Simulation summary

Task: estimate the DFT-HSE06 result for Ga7N3SbAs3 in R3, #146.
Answer: mixing enthalpy with respect to R3 Ga7N3As4 and R3 Ga7N3Sb4 15.87 meV/atom